[r2SCAN+D3(BJ)] orthorhombic Mo3WS8 [Pmm2], neutral W-on-Mo antisite defect (W_Mo) (site 1 of 3), 24-atom cell: mean radial displacement of the defect's first coordination shell (positive outward) = -0.001 Å, maximum host-atom displacement Δr_max = 0.006 Å
[GGA-PBE] tetragonal PdCo2(110) surface [I4/mmm], 7.5 Å film: magnetic moment per atom = 1.35 μB per atom
[LDA] rhombohedral Ir9CeLa2 [R3m]: formation energy = -0.51 eV/atom
[GGA-PBEsol] tetragonal Rb2BrI [P4/mmm]: maximum phonon frequency at Γ (simulation cell) = 92.48 cm⁻¹